Relaxed structures from a DFT study of Sn on Ag's site at the 1/2⟨110⟩ edge dislocation in Ag (Fm-3m)

They can include metastable forms and reference structures, such as a clean host or a free molecule. Learned potentials proposed many of the starting structures, and made any amorphous part.

The defect in the dipole's cell (Ag743Sn), relaxed in PBEsol with the first 500 atoms held:
744
Lattice="44.7243 0 0 0.0742 28.0606 2.4825 0 0 9.93" pbc="T T T"
Ag 2.851 1.278 0.74
Ag 17.828 1.309 0.727
Ag 5.831 1.37 0.713
Ag 8.823 1.406 0.7
Ag 11.834 1.407 0.698
Ag 14.84 1.382 0.706
Ag 26.768 0.944 0.816
Ag 29.738 0.881 0.825
Ag 32.713 0.858 0.827
Ag 35.686 0.871 0.828
Ag 38.652 0.923 0.821
Ag 41.619 1.02 0.801
Ag 23.794 1.052 0.793
Ag 44.594 1.149 0.772
Ag 20.813 1.187 0.76
Ag 2.205 8.219 0.763
Ag 18.615 8.267 0.823
Ag 4.942 8.344 0.886
Ag 15.89 8.344 0.969
Ag 7.666 8.354 1.034
Ag 10.408 8.318 1.119
Ag 13.159 8.323 1.093
Ag 7.291 3.689 1.427
Ag 10.323 3.689 1.405
Ag 13.361 3.683 1.412
Ag 16.388 3.652 1.448
Ag 22.384 3.413 1.539
Ag 1.283 3.509 1.516
Ag 19.396 3.549 1.497
Ag 4.277 3.631 1.471
Ag 36.99 10.206 1.524
Ag 39.812 10.262 1.542
Ag 28.304 3.215 1.581
Ag 31.247 3.175 1.585
Ag 34.188 3.17 1.587
Ag 37.128 3.201 1.586
Ag 25.353 3.294 1.567
Ag 40.073 3.27 1.574
Ag 43.03 3.377 1.551
Ag 42.62 10.367 1.566
Ag 0.684 10.513 1.605
Ag 39.712 17.345 1.584
Ag 3.462 10.659 1.667
Ag 6.243 10.733 1.748
Ag 17.342 10.686 1.708
Ag 42.49 17.479 1.653
Ag 0.55 17.631 1.697
Ag 3.353 17.748 1.724
Ag 6.171 17.817 1.743
Ag 14.646 17.824 1.748
Ag 9.02 10.729 1.817
Ag 11.79 10.718 1.832
Ag 14.562 10.723 1.789
Ag 8.997 17.844 1.758
Ag 11.822 17.844 1.761
Ag 8.808 5.973 2.09
Ag 11.844 5.965 2.076
Ag 14.892 5.957 2.115
Ag 17.975 5.896 2.209
Ag 5.738 5.956 2.161
Ag 41.464 5.625 2.344
Ag 23.972 5.651 2.331
Ag 44.409 5.737 2.311
Ag 21.005 5.773 2.288
Ag 2.676 5.865 2.253
Ag 29.819 5.511 2.363
Ag 32.726 5.492 2.366
Ag 35.631 5.503 2.367
Ag 38.542 5.545 2.361
Ag 26.904 5.562 2.354
Ag 38.371 12.588 2.378
Ag 41.173 12.672 2.41
Ag 43.964 12.809 2.443
Ag 7.437 27.154 2.445
Ag 10.408 27.176 2.444
Ag 13.383 27.163 2.445
Ag 2.026 12.96 2.481
Ag 4.818 13.067 2.527
Ag 40.976 19.775 2.482
Ag 40.269 26.726 2.541
Ag 43.249 26.849 2.509
Ag 1.503 26.981 2.479
Ag 19.326 27.015 2.471
Ag 4.472 27.089 2.455
Ag 16.354 27.112 2.452
Ag 7.614 13.105 2.576
Ag 10.404 13.104 2.605
Ag 13.193 13.098 2.594
Ag 15.985 13.076 2.55
Ag 43.745 19.926 2.555
Ag 1.839 20.052 2.575
Ag 4.688 20.14 2.578
Ag 7.549 20.188 2.581
Ag 10.413 20.203 2.584
Ag 13.275 20.193 2.583
Ag 34.289 26.625 2.573
Ag 37.287 26.649 2.564
Ag 1.36 1.215 3.238
Ag 4.34 1.331 3.207
Ag 19.32 1.252 3.226
Ag 7.325 1.394 3.187
Ag 10.328 1.41 3.181
Ag 13.339 1.399 3.183
Ag 16.335 1.353 3.197
Ag 34.17 7.833 3.171
Ag 37.033 7.854 3.174
Ag 39.893 7.911 3.177
Ag 42.737 8.008 3.181
Ag 0.821 8.142 3.21
Ag 39.749 14.986 3.238
Ag 28.253 0.907 3.305
Ag 31.225 0.865 3.309
Ag 34.2 0.86 3.31
Ag 37.169 0.891 3.308
Ag 25.282 0.993 3.289
Ag 40.134 0.966 3.295
Ag 22.304 1.118 3.26
Ag 43.105 1.082 3.269
Ag 19.987 8.192 3.252
Ag 3.578 8.291 3.299
Ag 42.539 15.107 3.282
Ag 0.601 15.26 3.319
Ag 17.251 8.322 3.375
Ag 6.304 8.363 3.445
Ag 3.395 15.386 3.351
Ag 6.198 15.457 3.383
Ag 9.004 15.478 3.409
Ag 11.808 15.476 3.415
Ag 14.612 15.46 3.395
Ag 0.195 22.325 3.434
Ag 3.134 22.431 3.405
Ag 6.052 22.502 3.391
Ag 8.961 22.537 3.387
Ag 11.866 22.54 3.388
Ag 14.774 22.515 3.392
Ag 14.527 8.338 3.522
Ag 41.941 22.197 3.485
Ag 9.034 8.334 3.572
Ag 11.785 8.315 3.603
Ag 38.895 22.092 3.571
Ag 5.781 3.67 3.93
Ag 8.806 3.692 3.894
Ag 11.843 3.686 3.887
Ag 14.876 3.675 3.91
Ag 23.871 3.349 4.037
Ag 41.549 3.32 4.047
Ag 44.516 3.442 4.017
Ag 20.892 3.481 4.002
Ag 2.778 3.575 3.977
Ag 17.894 3.609 3.955
Ag 38.402 10.228 4.015
Ag 41.218 10.309 4.035
Ag 26.83 3.249 4.058
Ag 29.776 3.19 4.066
Ag 32.718 3.168 4.068
Ag 35.658 3.181 4.069
Ag 38.599 3.23 4.064
Ag 44.016 10.436 4.065
Ag 2.073 10.59 4.115
Ag 41.101 17.405 4.104
Ag 4.852 10.708 4.189
Ag 15.952 10.715 4.233
Ag 43.88 17.557 4.16
Ag 1.949 17.695 4.195
Ag 4.76 17.789 4.216
Ag 7.584 17.835 4.234
Ag 10.41 17.846 4.244
Ag 13.234 17.837 4.239
Ag 43.327 24.556 4.23
Ag 1.575 24.684 4.197
Ag 4.529 24.784 4.176
Ag 7.472 24.844 4.168
Ag 16.298 24.805 4.175
Ag 10.412 24.866 4.168
Ag 13.353 24.854 4.169
Ag 7.633 10.738 4.27
Ag 10.406 10.721 4.314
Ag 13.175 10.72 4.3
Ag 37.328 24.352 4.319
Ag 40.337 24.427 4.273
Ag 16.433 5.937 4.64
Ag 7.278 5.972 4.6
Ag 10.327 5.968 4.559
Ag 13.363 5.963 4.571
Ag 19.499 5.839 4.736
Ag 4.199 5.92 4.693
Ag 28.363 5.532 4.842
Ag 31.273 5.498 4.847
Ag 34.178 5.494 4.849
Ag 37.086 5.52 4.848
Ag 25.441 5.602 4.827
Ag 40.001 5.581 4.837
Ag 22.495 5.708 4.795
Ag 42.932 5.678 4.812
Ag 1.173 5.801 4.769
Ag 39.773 12.623 4.877
Ag 42.57 12.736 4.909
Ag 0.633 12.886 4.944
Ag 39.609 19.711 4.902
Ag 2.988 27.04 4.948
Ag 5.954 27.127 4.931
Ag 14.869 27.143 4.93
Ag 17.839 27.069 4.942
Ag 8.922 27.17 4.926
Ag 11.896 27.174 4.927
Ag 3.421 13.022 4.986
Ag 6.216 13.094 5.035
Ag 42.354 19.851 5.01
Ag 38.779 26.68 5.037
Ag 41.759 26.784 5.008
Ag 44.739 26.916 4.976
Ag 20.815 26.952 4.968
Ag 9.01 13.107 5.078
Ag 11.798 13.101 5.087
Ag 14.588 13.092 5.058
Ag 0.425 19.994 5.052
Ag 3.261 20.101 5.06
Ag 6.118 20.168 5.062
Ag 8.981 20.199 5.065
Ag 11.844 20.201 5.067
Ag 14.705 20.178 5.064
Ag 35.791 26.632 5.053
Ag 44.594 1.149 5.736
Ag 20.813 1.187 5.725
Ag 2.851 1.278 5.705
Ag 17.828 1.309 5.692
Ag 5.831 1.37 5.678
Ag 8.823 1.406 5.665
Ag 11.834 1.407 5.663
Ag 14.84 1.382 5.671
Ag 35.602 7.84 5.655
Ag 38.464 7.878 5.658
Ag 41.318 7.954 5.66
Ag 44.147 8.07 5.673
Ag 2.206 8.219 5.728
Ag 41.145 15.039 5.744
Ag 26.768 0.944 5.781
Ag 29.738 0.881 5.79
Ag 32.713 0.858 5.792
Ag 35.686 0.87 5.793
Ag 38.651 0.923 5.786
Ag 41.619 1.02 5.766
Ag 23.794 1.052 5.758
Ag 18.615 8.267 5.788
Ag 43.932 15.184 5.784
Ag 1.997 15.329 5.818
Ag 4.796 15.429 5.849
Ag 4.942 8.344 5.851
Ag 15.89 8.344 5.934
Ag 7.601 15.472 5.88
Ag 10.407 15.479 5.898
Ag 13.21 15.471 5.89
Ag 43.437 22.262 5.939
Ag 1.668 22.382 5.9
Ag 4.594 22.471 5.879
Ag 7.507 22.523 5.871
Ag 10.414 22.542 5.87
Ag 13.32 22.531 5.872
Ag 16.231 22.489 5.879
Ag 7.666 8.354 5.999
Ag 40.428 22.137 6.005
Ag 10.408 8.318 6.084
Ag 13.159 8.323 6.058
Ag 4.277 3.631 6.436
Ag 7.291 3.689 6.392
Ag 10.324 3.689 6.37
Ag 13.361 3.683 6.378
Ag 16.388 3.652 6.413
Ag 28.304 3.215 6.546
Ag 25.353 3.294 6.532
Ag 40.073 3.27 6.54
Ag 22.384 3.413 6.504
Ag 43.03 3.377 6.516
Ag 1.283 3.509 6.481
Ag 19.396 3.549 6.462
Ag 36.99 10.206 6.489
Ag 39.812 10.262 6.507
Ag 42.62 10.367 6.531
Ag 39.712 17.345 6.549
Ag 31.247 3.175 6.55
Ag 34.188 3.17 6.552
Ag 37.128 3.201 6.55
Ag 0.684 10.512 6.57
Ag 3.462 10.659 6.632
Ag 42.49 17.479 6.618
Ag 8.942 24.859 6.65
Ag 6.243 10.733 6.713
Ag 17.343 10.687 6.673
Ag 0.55 17.631 6.662
Ag 3.353 17.748 6.689
Ag 6.171 17.817 6.708
Ag 8.997 17.844 6.723
Ag 11.822 17.844 6.725
Ag 14.646 17.824 6.713
Ag 41.834 24.489 6.733
Ag 0.092 24.622 6.695
Ag 3.054 24.738 6.667
Ag 6.001 24.819 6.653
Ag 14.825 24.834 6.654
Ag 17.773 24.765 6.664
Ag 11.883 24.864 6.651
Ag 9.02 10.73 6.781
Ag 11.79 10.718 6.797
Ag 14.563 10.723 6.754
Ag 38.835 24.379 6.779
Ag 11.843 5.965 7.041
Ag 5.738 5.956 7.126
Ag 8.807 5.973 7.055
Ag 14.893 5.957 7.08
Ag 2.676 5.865 7.218
Ag 17.974 5.896 7.174
Ag 29.819 5.511 7.328
Ag 32.726 5.492 7.331
Ag 35.631 5.503 7.332
Ag 38.542 5.546 7.326
Ag 26.904 5.562 7.319
Ag 41.464 5.625 7.309
Ag 23.972 5.651 7.296
Ag 44.409 5.737 7.276
Ag 21.005 5.773 7.252
Ag 38.371 12.589 7.343
Ag 41.173 12.673 7.375
Ag 43.964 12.809 7.408
Ag 2.026 12.96 7.446
Ag 40.976 19.775 7.447
Ag 1.503 26.981 7.444
Ag 19.326 27.015 7.436
Ag 4.472 27.089 7.42
Ag 16.354 27.112 7.416
Ag 7.437 27.154 7.41
Ag 10.408 27.176 7.409
Ag 13.383 27.163 7.411
Ag 4.818 13.067 7.492
Ag 7.614 13.105 7.541
Ag 15.985 13.076 7.515
Ag 43.745 19.926 7.52
Ag 1.839 20.052 7.54
Ag 4.688 20.14 7.543
Ag 7.549 20.188 7.546
Ag 10.413 20.203 7.549
Ag 13.275 20.193 7.548
Ag 34.289 26.625 7.538
Ag 37.287 26.649 7.529
Ag 40.269 26.726 7.506
Ag 43.249 26.849 7.474
Ag 10.404 13.104 7.57
Ag 13.192 13.098 7.559
Ag 10.327 1.41 8.146
Ag 13.339 1.398 8.148
Ag 34.17 7.833 8.136
Ag 37.033 7.854 8.139
Ag 39.893 7.911 8.141
Ag 42.737 8.008 8.146
Ag 22.304 1.118 8.225
Ag 43.105 1.082 8.234
Ag 1.36 1.215 8.203
Ag 4.34 1.331 8.172
Ag 19.32 1.252 8.191
Ag 7.325 1.394 8.152
Ag 16.335 1.353 8.162
Ag 0.821 8.142 8.175
Ag 19.987 8.192 8.217
Ag 39.749 14.986 8.203
Ag 42.539 15.107 8.247
Ag 28.253 0.907 8.27
Ag 31.225 0.865 8.274
Ag 34.2 0.86 8.275
Ag 37.169 0.891 8.273
Ag 25.282 0.993 8.254
Ag 40.134 0.966 8.26
Ag 3.578 8.291 8.264
Ag 17.251 8.322 8.34
Ag 0.601 15.26 8.284
Ag 3.395 15.386 8.316
Ag 6.198 15.457 8.348
Ag 6.304 8.363 8.41
Ag 9.004 15.478 8.374
Ag 11.808 15.476 8.38
Ag 14.612 15.46 8.36
Ag 41.941 22.198 8.45
Ag 0.196 22.325 8.399
Ag 3.134 22.43 8.37
Ag 6.052 22.502 8.356
Ag 8.961 22.537 8.352
Ag 11.866 22.54 8.353
Ag 14.774 22.515 8.357
Ag 9.034 8.333 8.537
Ag 14.527 8.338 8.487
Ag 38.895 22.092 8.536
Ag 11.785 8.315 8.568
Ag 2.778 3.575 8.942
Ag 17.894 3.609 8.92
Ag 5.782 3.67 8.895
Ag 8.805 3.692 8.86
Ag 11.843 3.686 8.852
Ag 14.877 3.675 8.874
Ag 26.83 3.249 9.023
Ag 29.776 3.19 9.031
Ag 32.718 3.168 9.033
Ag 35.658 3.181 9.034
Ag 38.599 3.23 9.029
Ag 23.871 3.349 9.002
Ag 41.55 3.319 9.012
Ag 44.516 3.442 8.982
Ag 20.893 3.481 8.967
Ag 38.402 10.228 8.98
Ag 41.218 10.309 9
Ag 44.016 10.436 9.03
Ag 2.073 10.59 9.08
Ag 41.101 17.405 9.068
Ag 43.88 17.557 9.124
Ag 4.529 24.783 9.141
Ag 7.472 24.844 9.133
Ag 16.298 24.805 9.14
Ag 10.413 24.866 9.133
Ag 13.353 24.854 9.134
Ag 4.852 10.708 9.154
Ag 7.633 10.737 9.235
Ag 15.952 10.715 9.198
Ag 1.949 17.695 9.159
Ag 4.761 17.789 9.18
Ag 7.584 17.835 9.198
Ag 10.41 17.847 9.208
Ag 13.234 17.837 9.203
Ag 40.337 24.427 9.238
Ag 43.327 24.556 9.195
Ag 1.575 24.684 9.162
Ag 10.405 10.721 9.279
Ag 13.175 10.721 9.265
Ag 37.328 24.352 9.284
Ag 10.328 5.968 9.524
Ag 13.363 5.963 9.535
Ag 16.434 5.937 9.606
Ag 7.278 5.973 9.566
Ag 1.173 5.801 9.734
Ag 19.5 5.839 9.701
Ag 4.199 5.92 9.658
Ag 28.363 5.532 9.807
Ag 31.273 5.498 9.812
Ag 34.178 5.494 9.814
Ag 37.086 5.52 9.813
Ag 25.441 5.602 9.792
Ag 40.001 5.581 9.802
Ag 22.495 5.708 9.76
Ag 42.932 5.678 9.777
Ag 39.773 12.623 9.842
Ag 42.57 12.736 9.874
Ag 0.633 12.886 9.909
Ag 39.609 19.711 9.866
Ag 44.739 26.916 9.94
Ag 2.988 27.04 9.912
Ag 20.815 26.952 9.932
Ag 5.954 27.127 9.895
Ag 14.869 27.143 9.894
Ag 17.839 27.069 9.906
Ag 8.921 27.17 9.89
Ag 11.896 27.174 9.892
Ag 3.421 13.022 9.951
Ag 6.216 13.094 10
Ag 9.01 13.106 10.043
Ag 14.588 13.092 10.023
Ag 42.354 19.851 9.974
Ag 0.425 19.994 10.016
Ag 3.261 20.101 10.024
Ag 6.118 20.168 10.026
Ag 8.981 20.199 10.029
Ag 11.844 20.201 10.031
Ag 14.705 20.178 10.028
Ag 35.791 26.632 10.017
Ag 38.779 26.68 10.001
Ag 41.759 26.784 9.972
Ag 11.798 13.101 10.052
Ag 35.602 7.84 10.62
Ag 38.464 7.878 10.623
Ag 41.318 7.954 10.625
Ag 44.147 8.07 10.638
Ag 41.145 15.039 10.708
Ag 43.932 15.184 10.748
Ag 1.997 15.329 10.782
Ag 4.796 15.429 10.813
Ag 7.601 15.472 10.844
Ag 4.595 22.471 10.843
Ag 7.507 22.523 10.835
Ag 10.414 22.542 10.834
Ag 13.32 22.531 10.836
Ag 16.231 22.489 10.843
Ag 10.406 15.479 10.862
Ag 13.21 15.471 10.854
Ag 43.437 22.262 10.903
Ag 1.668 22.382 10.864
Ag 40.428 22.137 10.969
Ag 3.054 24.739 11.631
Ag 6.002 24.819 11.617
Ag 14.825 24.834 11.618
Ag 17.773 24.765 11.628
Ag 8.943 24.859 11.614
Ag 11.883 24.864 11.615
Ag 38.835 24.379 11.743
Ag 41.834 24.489 11.697
Ag 0.092 24.622 11.659
Ag 21.371 8.113 0.734
Ag 28.517 10.216 1.531
Ag 31.339 10.194 1.514
Ag 34.165 10.189 1.511
Ag 25.703 10.282 1.555
Ag 22.904 10.405 1.585
Ag 20.121 10.561 1.633
Ag 25.809 17.374 1.605
Ag 23.035 17.515 1.65
Ag 20.255 17.665 1.693
Ag 17.458 17.769 1.723
Ag 32.774 19.722 2.146
Ag 30.022 19.71 2.192
Ag 35.522 19.691 2.206
Ag 32.761 12.557 2.335
Ag 35.566 12.558 2.347
Ag 27.286 19.715 2.323
Ag 38.248 19.675 2.346
Ag 27.154 12.6 2.395
Ag 29.956 12.566 2.356
Ag 24.357 12.701 2.424
Ag 21.566 12.851 2.453
Ag 18.778 12.994 2.496
Ag 24.549 19.811 2.462
Ag 21.784 19.962 2.549
Ag 25.291 26.756 2.537
Ag 22.306 26.885 2.503
Ag 18.974 20.082 2.574
Ag 16.131 20.157 2.58
Ag 31.281 26.634 2.572
Ag 28.281 26.67 2.56
Ag 34.164 14.929 3.147
Ag 31.308 7.837 3.17
Ag 25.595 7.931 3.181
Ag 28.447 7.866 3.175
Ag 22.768 8.041 3.196
Ag 28.583 14.946 3.201
Ag 31.376 14.936 3.153
Ag 36.955 14.932 3.185
Ag 25.783 15.009 3.251
Ag 22.991 15.142 3.285
Ag 20.205 15.295 3.317
Ag 17.412 15.406 3.356
Ag 20.632 22.361 3.436
Ag 17.692 22.457 3.406
Ag 23.618 22.233 3.492
Ag 26.675 22.126 3.576
Ag 29.752 22.081 3.649
Ag 32.784 22.07 3.675
Ag 35.822 22.06 3.652
Ag 30.006 17.316 3.949
Ag 32.777 17.317 3.919
Ag 35.546 17.3 3.948
Ag 27.108 10.244 4.027
Ag 29.928 10.202 4.003
Ag 32.753 10.188 3.992
Ag 35.579 10.193 3.998
Ag 27.218 17.334 4.021
Ag 38.323 17.309 4.024
Ag 24.3 10.337 4.051
Ag 21.509 10.48 4.088
Ag 18.731 10.633 4.15
Ag 24.427 17.435 4.097
Ag 21.649 17.591 4.154
Ag 18.859 17.723 4.192
Ag 16.052 17.802 4.219
Ag 22.228 24.59 4.228
Ag 19.252 24.717 4.193
Ag 34.303 24.344 4.347
Ag 28.241 24.377 4.314
Ag 31.269 24.355 4.345
Ag 25.225 24.457 4.271
Ag 31.394 19.721 4.637
Ag 34.148 19.71 4.646
Ag 28.651 19.702 4.726
Ag 31.362 12.559 4.822
Ag 34.165 12.553 4.82
Ag 36.97 12.567 4.844
Ag 36.886 19.672 4.752
Ag 25.752 12.645 4.891
Ag 28.557 12.58 4.856
Ag 22.957 12.771 4.918
Ag 25.92 19.74 4.868
Ag 20.17 12.925 4.955
Ag 17.381 13.044 5.005
Ag 23.177 19.88 4.995
Ag 20.388 20.026 5.048
Ag 29.778 26.647 5.05
Ag 26.785 26.704 5.031
Ag 23.8 26.815 5.002
Ag 17.557 20.124 5.06
Ag 32.786 26.627 5.056
Ag 32.774 14.93 5.625
Ag 35.56 14.926 5.645
Ag 29.877 7.847 5.654
Ag 32.739 7.831 5.652
Ag 27.019 7.891 5.66
Ag 24.177 7.98 5.668
Ag 21.37 8.111 5.698
Ag 29.985 14.936 5.652
Ag 38.354 14.949 5.693
Ag 27.184 14.963 5.7
Ag 24.383 15.065 5.746
Ag 21.595 15.217 5.782
Ag 18.808 15.357 5.819
Ag 16.011 15.439 5.858
Ag 22.122 22.294 5.943
Ag 19.159 22.412 5.901
Ag 25.148 22.167 6.011
Ag 28.228 22.104 6.095
Ag 31.276 22.079 6.149
Ag 37.356 22.066 6.099
Ag 34.301 22.063 6.153
Ag 28.625 17.323 6.437
Ag 31.395 17.317 6.406
Ag 34.162 17.309 6.408
Ag 28.518 10.215 6.496
Ag 31.341 10.191 6.477
Ag 34.166 10.187 6.476
Ag 25.702 10.281 6.519
Ag 22.901 10.401 6.548
Ag 36.934 17.295 6.465
Ag 25.817 17.376 6.519
Ag 20.12 10.559 6.599
Ag 23.038 17.508 6.609
Ag 20.256 17.662 6.656
Ag 17.458 17.768 6.688
Ag 23.728 24.517 6.73
Ag 20.739 24.655 6.691
Ag 32.788 24.35 6.833
Ag 35.819 24.342 6.818
Ag 26.732 24.41 6.776
Ag 29.755 24.365 6.817
Ag 32.773 19.719 7.111
Ag 30.024 19.721 7.15
Ag 35.521 19.69 7.171
Ag 29.962 12.559 7.317
Ag 32.764 12.555 7.299
Ag 35.567 12.556 7.312
Ag 27.284 19.745 7.262
Ag 38.247 19.675 7.31
Ag 27.154 12.596 7.354
Ag 24.351 12.694 7.385
Ag 21.563 12.848 7.418
Ag 24.548 19.808 7.423
Ag 18.777 12.994 7.462
Ag 21.788 19.955 7.512
Ag 18.976 20.08 7.538
Ag 16.133 20.156 7.544
Ag 31.281 26.635 7.537
Ag 28.28 26.672 7.525
Ag 25.292 26.756 7.499
Ag 22.308 26.882 7.466
Ag 31.308 7.836 8.135
Ag 25.595 7.928 8.145
Ag 28.448 7.862 8.139
Ag 31.382 14.932 8.114
Ag 34.167 14.927 8.113
Ag 36.956 14.932 8.15
Ag 22.768 8.04 8.16
Ag 28.596 14.916 8.153
Ag 25.773 14.979 8.205
Ag 22.987 15.138 8.247
Ag 20.203 15.294 8.283
Ag 17.411 15.406 8.321
Ag 20.637 22.357 8.4
Ag 17.694 22.456 8.37
Ag 26.681 22.139 8.542
Ag 23.626 22.23 8.456
Ag 29.752 22.089 8.612
Ag 32.787 22.07 8.641
Ag 35.823 22.06 8.616
Ag 30.025 17.317 8.91
Ag 32.78 17.317 8.883
Ag 35.547 17.299 8.914
Ag 27.108 10.235 8.99
Ag 29.928 10.198 8.968
Ag 32.752 10.189 8.957
Ag 35.578 10.194 8.964
Ag 24.3 10.333 9.016
Sn 27.219 17.335 8.987
Ag 38.323 17.309 8.989
Ag 21.51 10.48 9.053
Ag 18.732 10.633 9.116
Ag 24.408 17.437 9.068
Ag 21.645 17.591 9.119
Ag 18.859 17.723 9.156
Ag 16.052 17.801 9.184
Ag 25.225 24.464 9.236
Ag 22.23 24.588 9.191
Ag 19.254 24.715 9.157
Ag 34.305 24.344 9.312
Ag 28.242 24.386 9.282
Ag 31.272 24.356 9.311
Ag 31.399 19.721 9.604
Ag 34.152 19.711 9.61
Ag 28.658 19.735 9.695
Ag 36.887 19.673 9.718
Ag 28.556 12.571 9.819
Ag 31.359 12.559 9.788
Ag 34.163 12.556 9.785
Ag 36.968 12.568 9.809
Ag 25.753 12.635 9.854
Ag 22.96 12.77 9.884
Ag 20.173 12.928 9.921
Ag 25.908 19.779 9.85
Ag 17.382 13.044 9.97
Ag 23.168 19.885 9.964
Ag 20.384 20.027 10.013
Ag 17.555 20.124 10.025
Ag 29.78 26.649 10.016
Ag 32.787 26.627 10.021
Ag 26.784 26.709 9.998
Ag 23.798 26.818 9.967
Ag 29.877 7.846 10.62
Ag 32.739 7.833 10.617
Ag 27.019 7.889 10.626
Ag 24.177 7.979 10.633
Ag 29.985 14.93 10.622
Ag 32.77 14.934 10.591
Ag 35.559 14.928 10.61
Ag 27.182 14.939 10.689
Ag 38.352 14.95 10.659
Ag 24.38 15.062 10.719
Ag 21.598 15.222 10.748
Ag 16.012 15.439 10.824
Ag 18.809 15.358 10.784
Ag 22.117 22.298 10.907
Ag 19.159 22.413 10.865
Ag 25.135 22.184 10.981
Ag 28.213 22.104 11.069
Ag 31.268 22.073 11.115
Ag 34.299 22.064 11.118
Ag 37.355 22.066 11.065
Ag 31.393 17.319 11.376
Ag 34.161 17.311 11.375
Ag 36.934 17.296 11.43
Ag 28.619 17.313 11.455
Ag 26.73 24.413 11.743
Ag 23.721 24.525 11.697
Ag 20.738 24.657 11.655
Ag 32.785 24.348 11.797
Ag 35.818 24.342 11.784
Ag 29.755 24.362 11.781
